Calculated properties

Formula & Space group & System & Functional & Remark & Work function [eV] \\
\hline
Co2Pt & - & (110) film, about 7 Å thick ({100} on the underlying cubic axes) & LDA & - & 5.41 \\
VSe2H & - & neutral vanadium-site vacancy in a sheet, supercell of 48 atoms & PBEsol & doubtful & 5.36 \\
CoPd3 & I4/mmm, #139 & (100) slab, 3.8 Å thick film & PBEsol+SOC & - & 4.95 \\
NbWTe4 & - & isolated sheet & r2SCAN & - & 5.08 \\
Ag4Cu & - & (001) slab, approx. thickness: 9 Å, orientation: {111} (parent cubic basis) & r2SCAN & - & 4.51 \\
Y3Rh2Sn & P4/mmm, #123 & (101) slab, 9.7 Å thick film & vdW-DF-cx & - & 3.45 \\
HfZrCTe & P-3m1, #164 & (11-20) slab, 3.5 Å thick film & HSE06 & - & 3.90 \\
SrIrIn2 & Cmcm & (001) surface, 12.1 Å film & r²SCAN+SOC & - & 3.82 \\
MgV2Rh3 & P4/mmm, #123 & (101) slab, 10.9 Å thick film & r²SCAN+rVV10 & - & 4.24 \\
Y3GaSe2 & Immm, #71 & (010) slab, 8.6 Å thick film & r²SCAN+rVV10 & - & 3.37 \\
La2AlSi & P21/m, #11 & (100) slab, 5.8 Å thick film & LDA & - & 3.43 \\
CaMgAuIn & Cmc21, #36 & (110) slab, 8.2 Å thick film & PBEsol & - & 3.97 \\
NbAsSe5 & - & Mo incorporated on the Nb sublattice in a sheet, substituted fraction x = 1/4 & PBEsol & - & 4.66 \\
Pt2Ag & P-3m1 & (10-11) surface, 13.6 Å film & rMS-RPBEl & - & 4.99 \\
SrAgIn2Sn & I4mm, #107 & (100) slab, 6.9 Å thick film & HSE06 & - & 3.86 \\
Sc5NiAg4 & - & (110) film, about 9 Å thick (on the ordered crystal's own axes), with Cu for the outermost Ag & r2SCAN & - & 3.33 \\
Fe2Pd6Cu & Fmmm, #69 & (100) slab, 5.8 Å thick film & PBEsol & - & 4.91 \\
BaPdGe & P213 & (001) surface, 10.1 Å film & PBEsol & - & 3.14 \\
Pd2In3 & P-3m1, #164 & (11-20) slab, 4.5 Å thick film & HSE06 & - & 4.36 \\
Y2C & - & (10-11) film, about 9 Å thick, with Lu for the outermost Y & HSE06 & - & 2.88 \\
Ni5Ge & - & (100) slab, ≈11-Å-thick layer & PBEsol & - & 4.62 \\
ScNb2Si2 & P4/mbm, #127 & (100) slab, 6.9 Å thick film & HSE06 & - & 3.84 \\
Sc6AsS5 & C2/m, #12 & (010) slab, 11.0 Å thick film & PBEsol & - & 3.01 \\
Ag5Cu & P4/mmm, #123 & (110) slab, 4.0 Å thick film & PBEsol & doubtful & 4.64 \\
Pd6Cu5Ge & - & (010) slab, film thickness ~13 Å, plane indexed on the ordered lattice, Pt replacing the outermost Cu atoms & r2SCAN & - & 5.55 \\
TaCuGe & Pnma, #62 & (001) slab, 14.7 Å thick film & HSE06 & - & 4.23 \\
Ti2MoGe2Si4 & - & (001) slab, film thickness ~13 Å, plane indexed on the ordered lattice, Sn replacing the outermost Si atoms & HSE06 & doubtful & 3.57 \\
YNi2Ga & - & (11-20) film, about 12 Å thick (on the ordered crystal's own axes), with In for the outermost Ga & HSE06 & - & 4.25 \\
BaAu2GaAl & P4/nmm, #129 & (100) slab, 4.6 Å thick film & HISS & - & 3.32 \\
Ti2MoCu & Fm-3m, #225 & (110) slab, 6.5 Å thick film & HSE06 & - & 4.37 \\
LaIn3Bi2 & C2/c, #15 & (001) slab, 9.2 Å thick film & r2SCAN & - & 3.86 \\
K2AlF6 & - & (10-10) slab, ~10 Å thick, indexed on the ordered crystal's axes & HSE12 & - & 8.90 \\